First-principles data

## bare (110) face of tungsten, reaction Si(nBu)(OH)3 → C4H11O3Si* + H* (by C-H scission; Si(nBu)(OH)3 = butyltrihydroxysilane), 1.13 nm² of surface per supercell
r²SCAN+rVV10 results
remark: not checked against measurements
annealed-surface reaction energy, separated reactants to adsorbed products: -2.39 eV

## the reaction (Cp)* + O* → cyclo[CCHCHCHCH]* + OH* on Ru(10-15)
harmonic transition-state theory on optB88-vdW//rev-vdW-DF2 results
remark: the same calculation in rev-vdW-DF2 missed its lab check on barriers
log10 of the forward rate constant in site⁻¹ s⁻¹ at 200 °C and unit coverages: -2.4
log10 of the forward rate constant in site⁻¹ s⁻¹ at 300 °C and unit coverages: 0.4
log10 of the forward rate constant in site⁻¹ s⁻¹ at 400 °C and unit coverages: 2.3
log10 of the reverse rate coefficient in s⁻¹ per surface site at 300 °C, for unit coverages of the reacting species: 1.3

## clean (110)-oriented RuAl surface, C atom (in C2CoNO3; bonded to O and Co, and to 2 Ru and Al of the surface) of reacted Co(CO)3(NO) (split into C2CoNO3 (on Al and Ru) and CO (on Ru)), coverage = 1.00/nm2
r²SCAN ΔSCF on r²SCAN+rVV10 geometries results
remark: not checked against measurements; other products may be lower
ΔBE(C 1s) vs. C bonded to O and Co in Co(CO)$_{3}$(NO)(g), bare-surface work function added: -3.83 eV
initial-state part of the C 1s shift (relative to C bonded to O and Co in gaseous Co(CO)3(NO), after adding the adsorbate-free surface's work function): -0.33 eV
final-state (screening) part of the C 1s shift (relative to C bonded to O and Co in gaseous Co(CO)3(NO), after adding the adsorbate-free surface's work function): -3.50 eV

## HfO$_{4}$Zr (Pc), pair made of an oxygen vacancy defect and an interstitial hydrogen atom, polar orthorhombic phase, Hf and Zr in alternate (001) planes, charge -2, spin 1/2, on the O site with 1 Hf and 2 Zr at a mean 2.11 Å, about C1 symmetry, nucleus: Zr with 1 H at 2.10 Å and 6 O at 2.10 to 2.75 Å, 3.17 Å from the atom with the most spin
PBEsol on HSE06 geometries results
remark: hardly checked against measurements for such a metal; the orbital term is left out, and may be large; the isotropic part lacks core polarization
⁹¹Zr anisotropic hyperfine coupling constant b (A∥ = a + 2b): -10.4 MHz

## Os (P6$_{3}$/mmc), I2-type BSF on (0001), 3% tensile strain normal to the plane, including the work done against the constant normal stress
LDA on r²SCAN geometries results
remark: not checked against measurements
planar fault energy: 601 mJ/m²

## amorphous Si$_{3}$N$_{4}$ surface with 4.3 NH$_{2}$ nm⁻² and 4.3 NH nm⁻², reaction [C2H3O2]* + Ru(dmpd)2 → dmpd* + [C2H3O2]Ru(dmpd) (Ru(dmpd)2 = bis(2,4-dimethylpentadienyl)ruthenium) at a full inhibitor layer of acetic acid (bound by AcOH + NH2* → C2H3O2* + NH3; 4.3 per nm²), less one molecule per cell,, 1.16 nm² periodic slab, gas held at 10 Pa
transition-state theory on ωB97M-V//r²SCAN+rVV10 results
remark: not checked against measurements; from a constrained structure, not a true saddle; its edge-sharing tetrahedra may be unusually reactive; one patch of a glass that a learned potential made; the slab has a lower form; with estimated vibrations
log10(k/s⁻¹) from the adsorbed state at 250 °C: -31.7

## gas-phase reaction TiCl3(acac) → TiCl3 + acac, acac: acetylacetonato
CCSD(T)//PBE0-D3(BJ) results
remark: not checked against measurements
bond dissociation enthalpy (BDE) at 298 K: 379.2 kJ mol⁻¹

## reaction Rh(C2H4)2(Cp)* → Rh(cyclo[CCHCHCHCH])(C2H4)2* + H* on Rh(111) precovered with 1.3 (Cp) per nm², slab area 1.57 × 10⁻¹⁴ cm² per cell
harmonic transition-state theory on rev-vdW-DF2 results
remark: this method missed its lab check on clean surfaces' barriers; any barrier to entering the layer is left out; may be too fast, as any rise to the separated fragments isn't counted
log10 γ (reaction probability per gas-phase collision with the surface, no blocking by the layer, 300 °C): 0.0